Simulation summary

compound	case	theory	remark	areal density of W-O bonds from electrode to oxide [per nm²]	mean length of W-O bonds from electrode to oxide [Å]
a stack of monoclinic HfO2(010) between W(110) electrodes with 5.6 more O per nm²	interface 2	DFT-r2SCAN	one small model of the interface	23.4	2.15